Computed values

compound, symmetry, case, functional, largest atomic spin magnetic moment [μB]
Hf3Cr2C2N3, R3m, "phosphorus substitutional on nitrogen (site 1 of 3), sublattice concentration 1/12", HSE, 2.611
Cr2Ag2SbS6, C2/m, "(010) surface, 16.1 Å film", HSE, 2.897